RPBE//rev-vdW-DF2 run on reaction Ru(C6H6)* → Ru(cyclo[CCHCHCHCHCH])* + H* on Ru/Si-terminated CsCl-type RuSi(110) precovered with 14.4 Si per nm², 0.97 nm² cell (remark: the surface itself rearranges; the barrier may be too low, as DFT didn't follow the whole path) finished: energy barrier for the surface reaction from the adsorbed initial state = 2.00 eV, reverse activation energy relative to the separately adsorbed products = 1.39 eV
optB86b-vdW run on a parallel bilayer of Bi2SeTe2 sliding from AbCaB CaBcA to AbCaB AbCaB stacking, sites lettered from the bottom, anions in capitals (remark: not checked against measurements) finished: a (constrained to the monolayer lattice constant a_ML) = 4.285 Å
binary-encounter-Bethe (BEB) theory on Hartree-Fock orbitals with an ωB97M-V threshold run on gaseous SbCl3(py), name: trichloro(pyridine)antimony (remark: not checked against measurements) finished: total electron impact ionisation cross-section at 70 eV = 24.9 Å², total electron impact ionisation cross-section at 100 eV = 24.1 Å², total electron impact ionisation cross-section at 200 eV = 18.8 Å², total electron impact ionisation cross-section at 500 eV = 10.9 Å², total electron impact ionisation cross-section at 1000 eV = 6.54 Å²
HSE06-D3(BJ)//r²SCAN+rVV10 run on α-cristobalite SiO2(101) surface with 4.9 single silanol groups/nm², reaction Y-O-H* + SiH(NMe2)3 → Y-O-SiH(NMe2)2* + HNMe2 (next cycle's ligand exchange; following O-H* + YCp3 → O-Y(C5H5)2* + CpH and then O-Y(C5H5)2* + H2O → O-Y(C5H5)(OH)* + CpH and then O-Y(C5H5)(OH)* + H2O → O-Y(OH)2* + CpH; the grafted Y is bonded to three O and one OH of the surface), 1.63 nm² cell (remark: a surface group had already gained or lost an atom, unlike in the equation; the reference surface relaxed to a lower form; the starting fragment isn't quite the equation's) finished: E_LUMO − E_vac of the slab after reaction, with any gaseous byproduct removed = -1.58 eV